{"compound": "TiRhIrCu", "space_group": "Pmmm", "method": "r2SCAN meta-GGA", "D(E_F) with spin-orbit interaction [per eV per atom]": 0.87, "atomization energy per atom with SOC [eV/atom]": 5.62}
{"compound": "Y₂Pt₆P", "space_group": "R-3m", "method": "r2SCAN meta-GGA", "D(E_F) with spin-orbit interaction [per eV per atom]": 0.26, "atomization energy per atom with SOC [eV/atom]": 5.78}
{"compound": "Rh₂PdSb", "space_group": "I4/mmm", "method": "r2SCAN meta-GGA", "D(E_F) with spin-orbit interaction [per eV per atom]": 0.89}
{"compound": "HgBiAs", "space_group": "Cmcm", "method": "r2SCAN+rVV10", "D(E_F) with spin-orbit interaction [per eV per atom]": 0.36}
{"compound": "Ti₅Bi₂As₂", "space_group": "Cmce", "method": "r2SCAN meta-GGA", "D(E_F) with spin-orbit interaction [per eV per atom]": 0.61}
{"compound": "Rh₃Sb", "space_group": "Pm-3m", "method": "r2SCAN meta-GGA", "D(E_F) with spin-orbit interaction [per eV per atom]": 0.39}
{"compound": "CoNiPdPt", "space_group": "I-4m2", "method": "r2SCAN meta-GGA", "D(E_F) with spin-orbit interaction [per eV per atom]": 0.82}
{"compound": "WPtCu", "space_group": "P4/nmm", "method": "r2SCAN meta-GGA", "D(E_F) with spin-orbit interaction [per eV per atom]": 0.39, "atomization energy per atom with SOC [eV/atom]": 5.69}
{"compound": "MnRuIrSn", "space_group": "F-43m", "method": "r2SCAN meta-GGA", "D(E_F) with spin-orbit interaction [per eV per atom]": 0.47}
{"compound": "HfTiCoNi", "space_group": "F-43m", "method": "r2SCAN meta-GGA", "D(E_F) with spin-orbit interaction [per eV per atom]": 0.77, "atomization energy per atom with SOC [eV/atom]": 5.31}
{"compound": "Sc₃Ir₂Zn", "space_group": "Cmmm", "method": "r2SCAN meta-GGA", "D(E_F) with spin-orbit interaction [per eV per atom]": 0.47, "atomization energy per atom with SOC [eV/atom]": 5.27}
{"compound": "SrAu₄GaAl₈", "space_group": "P4mm", "method": "r2SCAN meta-GGA", "D(E_F) with spin-orbit interaction [per eV per atom]": 0.28}
{"compound": "La₅Bi₂O₁₂", "space_group": "C2/m", "method": "r2SCAN meta-GGA", "D(E_F) with spin-orbit interaction [per eV per atom]": 0.12}
{"compound": "MgIrGa", "space_group": "P-6m2", "method": "r2SCAN meta-GGA", "D(E_F) with spin-orbit interaction [per eV per atom]": 0.30}
{"compound": "TlCr₂HfO₈", "space_group": "P2/c", "method": "r2SCAN+U", "D(E_F) with spin-orbit interaction [per eV per atom]": 0.08}
{"compound": "NiMnTe3", "space_group": "R-3", "method": "r2SCAN meta-GGA", "D(E_F) with spin-orbit interaction [per eV per atom]": 0.60}